First-principles data

c-boron arsenide, silicon substitutional on boron, lowest formation energy configuration for each q
functional: DFT (r2SCAN)
remark: not checked against measurements
relaxation volume (charge +1, Fermi level at the valence band top): 14.2 Å³
relaxation volume (charge +1, Fermi level at the conduction band bottom): 13.1 Å³
slope of the formation energy with tensile biaxial strain in the (001) plane (charge +1, Fermi level at the valence band top): -192 meV/%
slope of the formation energy with tensile strain under uniaxial stress along [110] (charge +1, Fermi level at the valence band top): -94 meV/%

an O vacancy near the interface of amorphous HfO2 on amorphous In3GaZn2O8, 5.1 Å into the amorphous HfO2 from interface 1, total charge +2, reaction: H in the O vacancy + H on a nearby anion → the vacancy + H2
functional: HISS
remark: one path at one site in one model; not checked against measurements
reverse barrier: 0.61 eV

low-k OSG Si-C hydrolysis (aqueous, ethylenediamine-assisted, cluster model SiF$_{3}$-CH$_{3}$), extra explicit waters: 3, etchant: 1 M, mechanism: associative
functional: r2SCAN-D4/SMD//B3LYP-D4
remark: this method missed its lab check
Gibbs energy of the reactant complex relative to the separated reactants (25 °C): 29.3 kJ/mol
Gibbs energy of the first intermediate relative to the separated reactants (adduct, 25 °C): -25.1 kJ/mol
Gibbs energy of the second transition state relative to the separated reactants (Si-O forms and H transfer, 25 °C): 14.9 kJ/mol
Gibbs energy of the second intermediate relative to the separated reactants (adduct, 25 °C): 14.3 kJ/mol
Gibbs energy of the third transition state relative to the separated reactants (Si-C breaks and H transfer, 25 °C): 99.6 kJ/mol
Gibbs energy of the product complex relative to the separated reactants (25 °C): -124.9 kJ/mol

dysprosium-doped wurtzite AlN (8.33% of cation sites), zero stress, single Al$_{44}$Dy$_{4}$N$_{48}$ SQS, homogeneous polarization switching via the nonpolar h-BN-like phase
functional: DFT (r2SCAN)
remark: the same calculation in r2SCAN+rVV10 missed its lab check; real films switch at far lower fields
intrinsic coercive field from the path's steepest slope (forward): 30.4 MV/cm
intrinsic coercive field from the path's steepest slope (backward): 29.8 MV/cm

bond scission of adsorbed HCHO that gives HCO* and H* on ruthenium (10$\bar{1}$1)
functional: r2SCAN+rVV10//rev-vdW-DF2
remark: not checked against measurements
reaction energy (each species adsorbed separately): -0.56 eV

InGaZnO$_{4}$ (IGZO) (P2/m, #10), lithium substitutional on zinc adjacent to a tin substitutional on gallium, Ga and Zn ordered in rows, charge 0, atom: O with 1 Ga at 1.89 Å, 1 Zn at 2.01 Å, 1 Li at 2.08 Å and 1 Sn at 2.08 Å, 2.1 Å from the defect
functional: PBEsol ΔSCF on r2SCAN geometries
remark: such values missed their lab check
core-level O 1s binding-energy shift (relative to the same site in the perfect crystal): 0.18 eV
core-level O 1s binding-energy shift (relative to the mean over O's sites in the perfect crystal): 0.28 eV

the first transition state in the aqueous cleavage of the Si-O bond of Si(OH)F2-OH by H3PO4, 3 further explicit waters, etchant at 1 mol/L, associative path; at this point: Si-O forms
functional: ωB97M-V/SMD//B3LYP-D4
Si-O Wiberg bond order (bond to the leaving group): 0.81
intrinsic atomic orbital charge on the central Si: 2.01 e
intrinsic atomic orbital charge on the leaving O: -0.92 e
Si-O Wiberg bond order (forming bond): 0.23

5-coordinated surface site of ScF$_{3}$ (100), reaction Sc* + 3 F* + 2 CH4(g) → Sc vacancy + ScF(CH3)2(g) + 2 HF(g) at a top Sc atom (originally bonded to 5 F), 1.62 nm² surface cell
functional: r2SCAN+rVV10
remark: this method missed its lab check on which materials etch; the vacancy's form may be peculiar to r2SCAN+rVV10
overall reaction energy per atom removed: 10.79 eV

thermally activated ALD of molybdenum on Mo(321) with [MoH2(η5-C5H5)2] in the first half-cycle and H$_{2}$O in the second, doses: 10 Pa for 2 s then 100 Pa for 10 s, with 5 s purges
functional: a mean-field microkinetic model on r2SCAN+rVV10//rev-vdW-DF2 (worse than guessing on published processes)
remark: this model missed its lab check; every site acts as a step edge in the model; the precursor already loosens a ligand as it lands; the model has no sink for the precursor's carbon, so any that stays limits growth; saturation is unsure, as dense layers rebuild the surface; self-limited growth, with solid MoO2 favoured
net Mo growth per cycle (300 °C): 1.3 atoms/nm²

α-quartz SiO2 (P3221), interstitial Au, net spin 1 μB at charge 0 and 0 μB at charge -1, in a metastable form at charge -1
functional: HISS
remark: one charge is never the lowest (negative U); such values missed their lab check
relaxation energy (charge 0, from the geometry of charge -1): 1.32 eV
Huang Rhys factor (charge 0, from the geometry of charge -1): 40
effective phonon energy (charge 0, along the 0/-1 configuration coordinate): 27 meV
relaxation energy (charge -1, from the geometry of charge 0): 1.52 eV
Huang Rhys factor (charge -1, from the geometry of charge 0): 40
effective phonon energy (charge -1, along the 0/-1 configuration coordinate): 32 meV

dimerized Si(100)-(2×1) surface saturated with one Cl atom per dimer atom, SnCl4 adsorbed, 1.18 nm² supercell
functional: ωB97M-V//r2SCAN+rVV10
remark: not checked against measurements
molecular adsorption energy (negative if bound): -0.37 eV

gas-phase reaction SeH(OMe) → SeH + OMe
functional: PBE0-D3(BJ)
remark: not checked against measurements
bond dissociation enthalpy at 298 K: 199.8 kJ/mol
reaction entropy at 298 K and 1 bar: 139 J/(mol K)

SiCl$_{3}$I* → SiCl$_{2}$I* + Cl* on the Si-terminated (10$\bar{1}$1) surface of hexagonal MoSi$_{2}$
functional: harmonic transition-state theory on r2SCAN+rVV10//rev-vdW-DF2
remark: the same calculation in rev-vdW-DF2 missed its lab check on barriers; the surface itself rearranges
log10 of the forward rate constant in s⁻¹ (200 °C): 2.4
log10 of the forward rate constant in s⁻¹ (300 °C): 4.2
log10 of the forward rate constant in s⁻¹ (400 °C): 5.5
log10 of the backward rate constant in s⁻¹ (300 °C, per site at unit coverages): -6.5
log10 of the reaction probability per collision from the gas (300 °C): -8.1

hydroxylated m-HfO$_{2}$(001) (7.6 bridging OH/nm²) after adsorption of 3.8 HCl/nm², 1.05 nm² surface cell
functional: RPBE//r2SCAN+rVV10
shift of the vacuum level from the unmodified surface (against the potential deep in the slab): 1.22 eV

the gas-phase reaction Al(CH3CH(CH3)O)(CH3)2 + Si(OCH3)(OSiH3)3 → Al(OSi(OSiH3)3)(CH3)2 + CH3CH(CH3)OCH3, second reactant: a molecular model of a methoxy group; surface modeled: silica
functional: ωB97X-D3(BJ)
remark: the new group bends back onto the metal, which a surface may not allow
Al-O distance (new bond in the first product): 1.73 Å
Al-O Mayer bond order (new bond in the first product): 1.01
Hirshfeld charge on the Al in the first product: 0.56 e

CuAu-I ordered InGaAs2 (P-4m2), interstitial B, an ordered alloy, in the lowest form on its migration path
functional: hybrid DFT (HSE06)
remark: not checked against measurements
lowest principal value of the elastic dipole (positive if it expands the crystal) (charge +1, Fermi level at the valence band top): -0.3 eV
middle principal value of the elastic dipole (positive if it expands the crystal) (charge +1, Fermi level at the valence band top): 6.7 eV
highest principal value of the elastic dipole (positive if it expands the crystal) (charge +1, Fermi level at the valence band top): 16.2 eV

one Re atom on free-standing monolayer h-BN with a four-atom hole (one N and its three neighbours) whose 6 rim atoms are replaced by O
functional: HSE06+rVV10 on r2SCAN+rVV10 geometries
remark: not checked against measurements
barrier to pass through the sheet from where it lands: 1.58 eV

alpha-gallium(III) oxide, titanium substitutional on gallium, +1 charge state, 1 × 10²⁰ defects per cm³, excluding scattering by free carriers, isotropic average
functional: HSE06 (partly with r2SCAN force constants) + T-matrix and Boltzmann transport
remark: the same calculation in r2SCAN missed its lab check on dopants that give free carriers; the defect's scattering is probably a little low
lattice thermal conductivity at 300 K (free paths limited by boundaries to 20 nm): 5.53 W/(m K)
lattice thermal conductivity at 300 K (free paths limited by boundaries to 100 nm): 8.38 W/(m K)
lattice thermal conductivity at 300 K (free paths limited by boundaries to 1000 nm): 12.1 W/(m K)

gaseous HfCpF, name: (cyclopentadienyl)fluorohafnium
functional: ωB97M-V//ωB97X-D3(BJ)
remark: not checked against measurements; spin-contaminated; not a one-electron transition, so may not be a spectrum's first strong band
vertical ionization energy: 6.94 eV

a shorted capacitor of tetragonal (P4mm) KNbO3 (001) between VN(001) electrodes, 17 cation planes thick, ending in NbO2, rock-salt VN strained to fit the film, abrupt single-domain model, at the interface that the polarization points away from
functional: r2SCAN+rVV10
remark: not checked against measurements
distance from the film's outermost cations to the electrode's first plane: 2.35 Å
buckling of the electrode's first plane: 0.19 Å
Bader charge of the nearer half of the electrode: 1.45 e/nm²
mean Bader charge of the film's outermost O: -1.24 e
greatest height of the film's O beyond its outermost cations: 0.26 Å

pair of neutral Mg and La atoms in vacuum, lowest-energy electronic state found
functional: scalar-relativistic r2SCAN
highest occupied orbital energy (0.25 Å apart): -2.87 eV
highest occupied orbital energy (0.3 Å apart): -3.13 eV
highest occupied orbital energy (0.35 Å apart): -2.98 eV
highest occupied orbital energy (0.4 Å apart): -3.35 eV
highest occupied orbital energy (0.45 Å apart): -2.67 eV
highest occupied orbital energy (0.5 Å apart): -2.52 eV

the gas-phase dissociative electron attachment e⁻ + Nb(NtBu)Cl2 → Nb(NtBu)Cl⁻ + Cl
functional: ωB97M-V//ωB97X-D3(BJ)
remark: not checked against measurements; a ground state's spin is unsure
thermochemical threshold energy at 0 K: 3.55 eV

monoclinic P21/c ZrO$_{2}$ doped with 12.5% Ti on the cation sites, σ = 0, single SQS configuration, Zr$_{28}$Ti$_{4}$O$_{64}$
functional: DFT-PBEsol
remark: not checked against measurements
energy relative to the polar Pca21 phase: -58.0 meV per formula unit

pair of neutral Zn and As atoms in vacuum, pair energy minus the sum of the isolated-atom energies, lowest state found
functional: scalar-relativistic ωB97M-V
remark: not checked against measurements
interaction energy (2 Å apart): 0.707 eV
interaction energy (2.2 Å apart): 0.129 eV
interaction energy (2.4 Å apart): -0.170 eV

amorphous indium zinc oxide (1:1 In:Zn) with one O replaced by N, O site, d(O–Zn) = 1.92, 1.96, 2.04 Å and d(O–In) = 2.21 Å in the defect-free cell
functional: HSE06 (relaxed in HSE06)
remark: a learned potential made the glass; not checked against measurements, and a related check on crystals missed; one site in one model; includes a lasting rearrangement of the glass
transition level below conduction band (+1/0): -0.17 eV
transition level above valence band (+1/-1): 1.88 eV
transition level above valence band (+1/0): 2.17 eV

4H-silicon carbide, interstitial nitrogen, M$_{tot}$ = 0 μ_B at q = +1, M$_{tot}$ = 1 μ_B at q = 0
functional: r2SCAN + one-dimensional multiphonon theory with HSE06 coupling
remark: other routes probably dominate; such values missed their lab check badly, and real capture can be far faster
direct multiphonon capture cross-section at 300 K (electron capture at charge +1): 2.3e-22 cm²

bare C54-TiSi2(001), dicarbonyl(methylcyclopentadienyl)(nitrosyl)molybdenum adsorbed, 1.57 nm² cell, gas at 10 Pa
functional: transition-state theory on optB88-vdW//r2SCAN+rVV10
remark: not checked against measurements; the adsorbed molecule has a nearly broken bond; the slab has a lower form
log10 of the equilibrium fractional coverage by the intact molecule, ignoring reactions (250 °C): 0.0

reactant complex of the gas-phase oxidative addition RhCp(CO) + CH3OH → RhH(CH3O)Cp(CO), spin multiplicity 1
functional: ωB97X-D3(BJ)
O-H distance (bond that the reaction breaks): 0.96 Å
O-H Mayer bond order (bond that the reaction breaks): 0.95
Rh-O distance (bond that the reaction forms): 2.19 Å
Rh-O Mayer bond order (bond that the reaction forms): 0.26
Rh-H distance (bond that the reaction forms): 2.64 Å
Rh-H Mayer bond order (bond that the reaction forms): 0.00

wurtzite Al0.67Sc0.33N with Mg on 8.33% of the cation sites and O on 8.33% of the anion sites, stress-free, one quasi-random Al28Sc16Mg4N44O4 cell
functional: r2SCAN+rVV10
remark: the same calculation in HSE06 missed its lab check
computed band gap (counting any defect levels): 3.4 eV

Al2O3 on As-terminated In0.5Ga0.5As(001), Ga atom (bonded to 4 As at 2.48 to 2.50 Å; 8.4 Å into the In0.5Ga0.5As from the interface) in a stack
functional: hybrid DFT (HSE06)
remark: one small model of the interface; the alloy is an ordered stand-in
intrinsic-atomic-orbital (IAO) charge of Ga (ground state): 0.10 e

Si-doped, O-deficient polar orthorhombic Pca2_1 HfO$_{2}$ with Si on 6.25% of cation sites and uncompensated vacancies on 3.12% of O sites, unstressed, a single quasi-random Hf$_{30}$Si$_{2}$O$_{62}$ supercell, uniform P reversal in which polar and spacer layers trade places
functional: DFT (r2SCAN)
remark: not checked against measurements
energy of the reversed state relative to the start, with the dopants left in place: 47.1 meV per formula unit
spontaneous polarization (half the charge switched along c): 39.9 μC/cm²

δ-Ni$_{2}$Si(100) slab in which one Si atom 3.1 Å below the Ni-terminated surface is replaced by Ag, axis convention b < a < c
functional: r2SCAN+rVV10 on rescaled rev-vdW-DF2 geometries
remark: the same calculation in rev-vdW-DF2 missed its lab check on pure metals; the clean slab may be magnetic
substitution energy (Ag taken from solid Ag, Si returned to solid Si): 3.16 eV